DFT results

1. Zr2ReRh [P4/mmm], on the lattice of Zr2FeRh: LAK (remark: doubtful) mean Fermi velocity 4.918 10⁵ m/s
2. Ca1 Ru1 Y2 [P4/mmm]: DFT-LDA (remark: doubtful) mean Fermi velocity 2.586 10⁵ m/s
3. B2 TiIr: DFT-LDA (remark: doubtful) mean Fermi velocity 2.990 10⁵ m/s
4. alpha-Ta2C [P-3m1], +1.6% biaxial strain in the (11-20) plane, other dimensions held: HSE06 hybrid DFT (remark: doubtful) mean Fermi velocity 4.357 10⁵ m/s
5. In1 Nb3 [P4/mmm]: vdW-DF3-opt1 (remark: doubtful) mean Fermi velocity 3.213 10⁵ m/s
6. Pd2 Sr1 Zr1 [P4/mmm]: MN12-SX (remark: doubtful) mean Fermi velocity 5.010 10⁵ m/s
7. Mo1 W1 Zr2 [P4mm]: HSE06 hybrid DFT (remark: doubtful) mean Fermi velocity 4.118 10⁵ m/s
8. In3 Mg1 [Pm-3m]: mBEEF (remark: doubtful) mean Fermi velocity 13.12 10⁵ m/s
9. Au1 Ta1 [P21/m], fixed VAu cell: BEEF-vdW mean Fermi velocity 5.301 10⁵ m/s
10. In1 La1 Si1 Sn1 [Pmmm], fixed LaInGaSn cell: HISS+SOC (remark: doubtful) mean Fermi velocity 8.019 10⁵ m/s
11. Ag1 Ga2 Ta1 [P4/mmm]: OFR2 (remark: doubtful) mean Fermi velocity 6.587 10⁵ m/s
12. Fe1 Si1 [Pm-3m], +2% (110) biaxial strain: TPSS (remark: doubtful) mean Fermi velocity 1.488 10⁵ m/s
13. Lu1 Si1 [Cmcm], fixed HfSi cell: DFT-LDA (remark: doubtful) mean Fermi velocity 4.049 10⁵ m/s
14. Co1 Ga1 La2 [R3m]: r2SCAN+rVV10 mean Fermi velocity 2.234 10⁵ m/s
15. Cu1 Pt3 [I4/mmm]: HSE06 hybrid DFT (remark: doubtful) mean Fermi velocity 3.339 10⁵ m/s
16. In1 Mg2 [I4/mmm]: AM05 mean Fermi velocity 11.42 10⁵ m/s
17. CdNbNi2 [P4/mmm], on the lattice of CdNbPt2: BEEF-vdW (remark: doubtful) mean Fermi velocity 3.403 10⁵ m/s
18. Ir1 Ru1 Sc1 Zr1 [F-43m]: sX-LDA (remark: doubtful) mean Fermi velocity 5.138 10⁵ m/s
19. Ca2AgIn [P4/mmm]: rev-vdW-DF2 (remark: doubtful) mean Fermi velocity 4.885 10⁵ m/s
20. Pd1 V1 [Pm-3m]: r2SCAN meta-GGA (remark: doubtful) mean Fermi velocity 3.483 10⁵ m/s, spin polarisation near the Fermi level 43.56 %
21. Ga1 Re3 [Fm-3m]: DFT-LDA (remark: doubtful) mean Fermi velocity 3.560 10⁵ m/s
22. Cu3 Li1 [Pm-3m], +2.4% [110]/[001] shear strain: vdW-DF2 (remark: doubtful) mean Fermi velocity 7.756 10⁵ m/s
23. Ag1 In2 Zn1 [Pm]: LDA (VWN) (remark: doubtful) mean Fermi velocity 11.11 10⁵ m/s
24. Ga1 Ti1 Zr2 [P4/mmm], fixed Zr2TiSn cell: SCAN+rVV10 (remark: doubtful) mean Fermi velocity 2.561 10⁵ m/s
25. Al1 Cu1 Ni1 Pt1 [Pmmm]: SCAN (remark: doubtful) mean Fermi velocity 4.478 10⁵ m/s
26. Co1 O2 Pt1 [R-3m]: vdW-DF-C09 mean Fermi velocity 5.644 10⁵ m/s
27. Ag2 Ge1 Sn1 [P4/mmm]: DFT-LDA (remark: doubtful) mean Fermi velocity 9.989 10⁵ m/s
28. Al1 Pt1 [Pm-3m], fixed ScPt cell: DFT-LDA (remark: doubtful) mean Fermi velocity 8.919 10⁵ m/s
29. BaSr [P63/mmc]: HSE06 hybrid DFT (remark: doubtful) mean Fermi velocity 2.597 10⁵ m/s
30. As2 Cu1 La1 [R-3m]: TM (remark: doubtful) mean Fermi velocity 5.256 10⁵ m/s
31. Fe1 Pd1 Pt2 [P4/mmm], uniaxial strain ε = -1.5% along [110]: N12 (remark: doubtful) mean Fermi velocity 2.652 10⁵ m/s, spin polarisation near the Fermi level -53.97 %
32. Ag3 Pt1 [Pm-3m], +2% (111) biaxial strain: r2SCAN meta-GGA (remark: doubtful) mean Fermi velocity 10.07 10⁵ m/s